formula  space group  functional  remark  energy of mixing ΔE_mix (reference states: Mg₃Y₄Co₂ and Mg₃Lu₄Co₂, both in space group P2/m) [meV atom⁻¹]
Mg₃YLu₃Co₂  Pm  AM05  doubtful: it includes the strain energy of another functional's geometry  4.762